Simulation summary

Ni(001)/TiO2-terminated BaTiO3(001) (cubic perovskite structure) interface by r2SCAN+rVV10 (remark: this method failed a lab check: a work of adhesion's change between two substrates) => work of separation (WoS) 2.09 J/m², work of adhesion (lesser of the work of separation and twice the metal surface energy) 2.09 J/m², equilibrium wetting angle θ_eq 107 deg